Computed values

At the PBEsol level, O_N in an amorphous-HfO₂ stack between TiN(111) electrodes carrying 5.2×10¹⁴ additional O per cm² (1.1 Å into the electrode, measured from interface 1, bonded to 6×Ti, 8.6×10¹³/cm²) (remark: one site in one model; the oxide holds a little charge at the Fermi level; only its sign was checked against measurements) shows a ΔΦ_B,n (> 0 when the effective work function increases) of 0.01 eV.
According to LAK, a Ti vacancy in a stack of monoclinic ZrO2(010) between TiN(001) electrodes with 5.5 more O per nm² (4.3 Å into the electrode, measured from interface 1, bonded to 6×N, 9.2×10¹³/cm²) (remark: one site in one model; only its sign was checked against measurements) has a ΔΦ_B,n (> 0 when the effective work function increases) of 0.02 eV.